Calculated properties

| crystal | space group | theory | remark | result |
|---|---|---|---|---|
| BaMgPt2O6 | Amm2 | DFT-LDA | doubtful | hole mass (harmonic mean over directions) 1.966 m_e |
| ZrGeC2 | P3m1 | DFT (PBEsol) | - | hole mass (harmonic mean over directions) 0.738 m_e; shear modulus (Hill average) 54.26 GPa; Young's modulus (Hill average) 145.2 GPa; elastic constant C11 252.2 GPa; elastic constant C12 88.69 GPa |